compound; symmetry; case; method; surface energy γ [J m-2]
LaHSe; #194; (10-10) face; r²SCAN+rVV10; 0.9
ThCr2Si2-type Co₂BaAs₂; -; (103) face, NSP calculation; r2SCAN; 0.8